We ran r²SCAN+rVV10 with HSE06 band edges on Y replacing Cd in AgCdInS3 (Cm, no. 8) (at the allowed chemical potentials that minimize its formation energy) and found that its formation energy with Fermi level in mid gap is 1.24 eV. When interstitial H in Tl3SbS3 (R3m) (in the growth that favours it most) is calculated with r²SCAN+rVV10 with HSE06 band edges, the formation energy with Fermi level at valence band top (charge +1) is 0.18 eV and the formation energy with Fermi level at valence band top (charge -1) is 2.90 eV.